1. tungsten in Im-3m, Br_{i}, in equilibrium with HBr and H2 at 1 bar each, compound phases excluded: RPBE on rescaled r2SCAN geometries (remark: not checked against measurements; the small cell strains the interstitial, raising its energy) log10 of the bromine solubility (atoms per host atom) at 100 °C -162.0, log10 of the bromine solubility (atoms per host atom) at 400 °C -91.9, log10 of the bromine solubility (atoms per host atom) at 800 °C -59.3
2. ruthenium metal in P6_3/mmc, Br–vacancy complex, equilibrated vacancies, P_Br2 = 1 bar, provided no compound phase forms: r2SCAN+rVV10 on rescaled r2SCAN geometries (remark: not checked against measurements) log10 of the bromine solubility (atoms per host atom) at 100 °C -56.9, log10 of the bromine solubility (atoms per host atom) at 400 °C -33.2, log10 of the bromine solubility (atoms per host atom) at 800 °C -22.1